First-principles data

formula; symmetry; case; theory; result
GdH3; P-3c1; -; r²SCAN; formation energy from the elements -0.67 eV per atom
β-Ge2Mo; I4/mmm; electron carriers; HSE06 with spin–orbit coupling; "900 K Seebeck coefficient when doped to 1e+18 carriers per cubic centimeter -15 μV K⁻¹; 900 K Seebeck coefficient when doped to 1e+19 carriers per cubic centimeter -16 μV K⁻¹; 900 K Seebeck coefficient when doped to 1e+20 carriers per cubic centimeter -21 μV K⁻¹; 900 K Seebeck coefficient when doped to 1e+21 carriers per cubic centimeter -65 μV K⁻¹"